DFT results

low-density a-InGaZnO₄ model with ρ = 5.53 g·cm⁻³, O atom (bonded to 2 Ga and 1 Zn at 1.83 to 2.02 Å), melt-quench model no. 3, without defects by DFT (r2SCAN) (remark: such values missed their lab check; a learned potential made the glass) → electric quadrupole coupling constant C_Q of the O-17 nucleus 3.72 MHz, quadrupole asymmetry parameter η 0.70
Cu (Fm3̄m), pair of substitutional molybdenum (replacing copper) and interstitial hydrogen atoms, 108-atom host supercell by PBEsol on rescaled r2SCAN geometries (remark: not checked against measurements) → binding energy E_b in the most energetically favorable arrangement identified (positive values indicate attraction) 0.198 eV
cleavage of the Si–Si bond in the Si cluster model Si(SiH₃)₂(OH)-SiH₃ by HCl in water, direct mechanism with no adduct intermediate, 3 additional explicit waters, preformed etchant complex at 1 mol/L by ωB97M-V/C-PCM//B3LYP-D4 (remark: this method missed its lab check) → effective activation Gibbs energy at 25 °C (maximum rise above the lowest preceding minimum, reactants included) 132.5 kJ mol⁻¹, log10 of the reaction rate per bond in 1/s from the Eyring equation at 25 °C with the preassociated etchant complex at 1 M -10.4
O-transfer step from adsorbed CH₃CO to the Ru(0001) surface, CH₃CO* → CH₃C* + O* by RPBE//rev-vdW-DF2 → activation energy from the adsorbed reactant 0.96 eV
HfO₂ (Pca2₁), interstitial Pd diffusion, path: the lowest for long-range travel along one line, charge 0 by DFT-PBEsol (remark: not checked against measurements) → lowest eigenvalue of the saddle-point elastic dipole tensor relative to the orientation-averaged ground state (positive for lattice expansion) -4.2 eV, middle eigenvalue of ΔP = P_saddle − ⟨P_ground state⟩, with ⟨ ⟩ the average over orientations (positive for lattice expansion) 4.5 eV, maximum eigenvalue of the elastic dipole difference P_saddle − ⟨P_gs⟩, with ⟨ ⟩ the average over orientations (positive = expansive) 12.3 eV
MoP (P6̄m2), freestanding 1.78 nm (112̄0) film, 11 monolayers, 300 K, transport along [11̄00] by DFT (r2SCAN) (remark: not checked against measurements; magnetic here, unlike the bulk, perhaps spuriously; functionals differ widely on its moments) → ballistic-limit G/W (chemical potential shift Δμ = -0.2 eV) 7.78 G₀/nm, ballistic-limit G/W (chemical potential shift Δμ = -0.1 eV) 8.02 G₀/nm, ballistic-limit G/W (chemical potential shift Δμ = +0.1 eV) 8.44 G₀/nm, ballistic-limit G/W (chemical potential shift Δμ = +0.2 eV) 8.15 G₀/nm
isolated neutral Sc–Te atom pair, lowest state found, V(r)/(Z_1Z_2e²/4πε_0r) by scalar-relativistic r2SCAN (remark: not checked against measurements) → φ(r = 0.25 Å) 0.177, φ(r = 0.3 Å) 0.138, φ(r = 0.35 Å) 0.108, φ(r = 0.4 Å) 0.0870, φ(r = 0.45 Å) 0.0712, φ(r = 0.5 Å) 0.0591
Zr5AlSb3 (P63/mcm), r2SCAN structure by LAK → ρ₀λ product along a (constant mean free path approximation) 32.7 ×10⁻¹⁶ Ω m², (ρ₀λ)_c, constant mean free path 30.0 ×10⁻¹⁶ Ω m², ρ_0λ from the directionally averaged conductivity in the constant-mean-free-path approximation 31.7 ×10⁻¹⁶ Ω m²